{"formula": "the reaction SiClCH3* → SiCH3* + Cl* on Si-terminated TiSi(210) (axes b < c < a)", "xc": "optB88-vdW//rev-vdW-DF2", "remark": "the same calculation in rev-vdW-DF2 missed its lab check", "activation energy (Ea) relative to the adsorbed reactant state [eV]": 0.22}
{"formula": "Al–C2H5 scission step Al[MeC(NMe)2](C2H5)* → Al[MeC(NMe)2]* + C2H5* on RhAl(110) (Al/Rh-terminated)", "case": "Me-amd: N,N'-dimethylacetamidinate", "xc": "r²SCAN+rVV10//rev-vdW-DF2", "remark": "the same calculation in rev-vdW-DF2 missed its lab check", "activation energy (Ea) relative to the adsorbed reactant state [eV]": 0.58}
{"formula": "Si(CH3)3* → Si(CH3)2* + CH3* on Ir(111)", "xc": "rev-vdW-DF2", "remark": "this method missed its lab check", "activation energy (Ea) relative to the adsorbed reactant state [eV]": 0.27}
{"formula": "elementary step CH3OH* + * → CH2OH* + H* on TaSi2(10-12) with Si termination", "xc": "RPBE//rev-vdW-DF2", "activation energy (Ea) relative to the adsorbed reactant state [eV]": 1.35, "ETS relative to the gas-phase reactant [eV]": 1.31}